V2CaO6 (No. 60); DFT-r2SCAN; volume 11.3 Å³/atom
AlFe4Ti2SiH (No. 47); DFT-PBEsol; shear modulus 139 GPa; Young's modulus 346 GPa